Computed values

Calculations on a 5-layer stack of WSe2 in AbA BcB AbA CaC AcA stacking (sites lettered from the bottom, anions in capitals) with rev-vdW-DF2 (remark: not checked against measurements) yield a difference in mean electrostatic potential at the atomic sites (layer 2 minus layer 1, counted from the bottom) of -40.7 mV, a difference in mean electrostatic potential at the atomic sites (layer 3 minus layer 2, counted from the bottom) of 51.5 mV, a difference in mean electrostatic potential at the atomic sites (layer 4 minus layer 3, counted from the bottom) of 52.4 mV and a difference in mean electrostatic potential at the atomic sites (layer 5 minus layer 4, counted from the bottom) of -9.2 mV. With r2SCAN+rVV10, we obtain for a 5-layer stack of WS2 in AbA CaC AcA CaC AbA stacking (sites lettered from the bottom, anions in capitals) (remark: not checked against measurements) a difference in mean electrostatic potential at the atomic sites (layer 2 minus layer 1, counted from the bottom) of 60.5 mV, a 2D electron density gained by layer 2 from layer 1 beneath it of -1.71 ×10¹² cm⁻², a difference in mean electrostatic potential at the atomic sites (layer 3 minus layer 2, counted from the bottom) of 0.0 mV, a 2D electron density gained by layer 3 from layer 2 beneath it of 0.03 ×10¹² cm⁻², a difference in mean electrostatic potential at the atomic sites (layer 4 minus layer 3, counted from the bottom) of 0.0 mV and a 2D electron density gained by layer 4 from layer 3 beneath it of -0.03 ×10¹² cm⁻².